Simulation summary

Si3N4 on the polar faces of Al0.25Ga0.75N, N dangling bond (backed by three Ga) (charge -1; 1.0 Å into the Al0.25Ga0.75N from the interface at the N face (000-1) of Al0.25Ga0.75N; nearest its centre are N at 0.0 Å, Ga at 1.8 Å and Ga at 1.8 Å) in a stack / PBEsol on HSE06 geometries (remark: atoms' shifts narrowly missed their lab check; one small model of the interface) / initial-state ΔBE(N 1s) due to the defect (single atom, higher ΔBE of 2 site types 3.1 Å from defect center) -0.42 eV / initial-state N 1s core-level shift (CLS) in binding energy due to the defect for a single atom at 3.2 Å from its centre (lower in value of 2 inequivalent sites there) -0.54 eV / initial-state ΔBE(N 1s) due to the defect (avg. of 4 atoms, higher ΔBE of 2 site types 3.2 Å from defect center) -0.44 eV / N 1s ΔBE due to the defect (initial state, single atom, r = 3.3 Å from the defect centre) -0.48 eV
nitrided SiO2 on Si-lattice-matched strained Si0.75Ge0.25(110), N dangling bond (backed by two Si) (charge 0; spin moment 1 μB; 0.2 Å into the Si0.75Ge0.25 from the interface; nearest its centre are N at 0.0 Å, Si at 1.7 Å and Si at 1.7 Å) in a stack / PBEsol on HSE06 geometries (remark: atoms' shifts narrowly missed their lab check; one small model of the interface; the defect has rebonded away from its first site) / N 1s ΔBE due to the defect (initial state, single atom, r = 0.0 Å from the defect centre) 0.62 eV / initial-state Si 2p core-level shift (CLS) in binding energy due to the defect for a single atom at 1.7 Å from its centre (lower in value of 2 inequivalent sites there) 0.21 eV / initial-state ΔBE(Si 2p) due to the defect (single atom, higher ΔBE of 2 site types 1.7 Å from defect center) 0.34 eV / Si 2p ΔBE due to the defect (initial state, single atom, r = 1.8 Å from the defect centre) 0.52 eV / N 1s ΔBE due to the defect (initial state, single atom, r = 2.7 Å from the defect centre) -0.04 eV / defect-induced O 1s BE shift without final-state effects (mean of 2 atoms 2.8 Å from the defect center, lower signed value of the 2 site types there) 0.11 eV
Si3N4 on the polar planes of GaN, interstitial H (charge +1; 5.2 Å into the GaN from the interface at the N face (000-1) of GaN; nearest its centre are H at 0.0 Å, N at 1.0 Å and Ga at 1.9 Å) in a stack / PBEsol on HSE06 geometries (remark: atoms' shifts narrowly missed their lab check; one small model of the interface) / N 1s ΔBE due to the defect (initial state, single atom, r = 2.9 Å from the defect centre) 0.61 eV / N 1s ΔBE due to the defect (initial state, single atom, r = 3.0 Å from the defect centre) 0.35 eV / N 1s ΔBE due to the defect (initial state, single atom, r = 3.1 Å from the defect centre) 0.35 eV / defect-induced initial-state Ga 2p binding-energy shift averaged over 2 atoms 3.2 Å from the defect center 0.40 eV / N 1s ΔBE due to the defect (initial state, single atom, r = 3.2 Å from the defect centre) 0.36 eV / N 1s ΔBE due to the defect (initial state, single atom, r = 3.3 Å from the defect centre) 0.35 eV